crystal  case  theory  result
reaction of RuCl3I with HI to form RuCl2I2 and HCl in the gas phase  -  ωB97X-D3(BJ)  H-I distance (reacting bond in the second reactant) 1.61 Å; H-I Mayer bond order (reacting bond in the second reactant) 0.99
reactant complex of the gas-phase protolysis CuI + (CH3)3CNH2 → Cu((CH3)3CNH) + HI  spin multiplicity 1  ωB97X-D3(BJ)  H-I distance (bond that the reaction forms) 4.80 Å; H-I Mayer bond order (bond that the reaction forms) 0.00